Simulation summary

Crystal	Space group	lab value	Method	Remark	Formation energy from the elements [eV/atom]
Sb6MoO12	R-3, rhombohedral	-	DFT-LDA	doubtful: it includes the strain energy of another functional's geometry	-1.72
Al6PSb5	Pmmm, orthorhombic	-	HSE06 hybrid DFT	doubtful: it includes the strain energy of another functional's geometry	0.19
NiFe3	R-3m, rhombohedral	-	MACE-MPA-0 (machine-learned potential)	-	0.02
YPd	Cmcm, orthorhombic	YPd (phase not stated): formation enthalpy -190 kJ/mol, or -0.984 eV/atom (298 K, high temperature calorimetry)	r2SCAN meta-GGA	-	-0.95
In3SiSn4	Cmmm	-	DFT (PBEsol)	-	0.08
Au7Al3	C2/m	-	r2SCAN meta-GGA	doubtful: this method may have relaxed the cell to another structure than the given one	-0.26
BeMg3SeTe3	Amm2	-	WC	doubtful: it includes the strain energy of another functional's geometry	-0.79
NbW3S7Te	P3m1, trigonal	-	DFT-LDA	doubtful: it includes the strain energy of another functional's geometry	-0.91
Zr4HfCrN6	C2/m, monoclinic	-	DFT (PBEsol)	-	-1.42
YNiMn	Pmma, orthorhombic	-	DFT-LDA	doubtful: it includes the strain energy of another functional's geometry	-0.08
Rb2PbSn2Se4	C2/m, monoclinic	-	PET-OMat-S (machine-learned potential)	-	-0.73
ZrSb	P213, cubic	-	r2SCAN meta-GGA	-	-0.81
Ag2HgPbSe4	Pmn21	-	DFT (PBEsol)	-	-0.11
AlCoSe3	Cmc21	-	DFT-LDA	doubtful: it includes the strain energy of another functional's geometry	-0.51
NaAgH2S2	Pm, monoclinic	-	DFT (PBEsol)	-	-0.39
CdSb2SeSCl2	Cm, monoclinic	-	HSE06 hybrid DFT	doubtful: it includes the strain energy of another functional's geometry	-0.36